{"compound": "La3SbSe2", "space_group": "C2/m, no. 12", "method": "r2SCAN, from the optical spectrum", "Drude plasma energy ħω_p [eV]": 3.49}
{"compound": "VLi3Cl6", "space_group": "C2, no. 5", "method": "Meep, on r2SCAN with the gap of HSE06", "extinction ratio of the wire grid at 193 nm [dB]": 8.0, "wire-grid transmittance T at λ = 193 nm [%]": 61}